Simulation summary

trigonal ZrSn2O6 (P-31m, #162), temperature: 300, grain: 20; Boltzmann equation in PET-MAD, on a structure that the potential relaxed and DFT didn't; mean lattice thermal conductivity at 300 K by the Boltzmann equation in a learned potential 16.99 W/(m K); lattice thermal conductivity in its best direction at 300 K by the Boltzmann equation in a learned potential 18.15 W/(m K); lattice thermal conductivity in its worst direction at 300 K by the Boltzmann equation in a learned potential 14.67 W/(m K); ratio of the best direction's lattice thermal conductivity to the worst's at 300 K by the Boltzmann equation in a learned potential 1.24; mean lattice thermal conductivity with one isotope of each element at 300 K by the Boltzmann equation in a learned potential 17.49 W/(m K); mean width of the phonons, as a share of their frequency, at 300 K by the Boltzmann equation in a learned potential 1.1 %
tetragonal Lu2O(CO3)2 (P42/m, #84); r2SCAN (remark: without LO-TO splitting); highest zone-center phonon frequency 1601 cm⁻¹